## bare Mo(110), reaction Ru(cymene)(chd) → C16H21Ru* + H* (by C-H scission; Ru(cymene)(chd) = (1,3-cyclohexadiene)(p-cymene)ruthenium), 1.12 nm² cell
rev-vdW-DF2//r2SCAN+rVV10 results
remark: r2SCAN+rVV10 missed its lab check on barriers; crowded by its periodic images
transition-state energy referenced to the reactants at infinite separation: -3.16 eV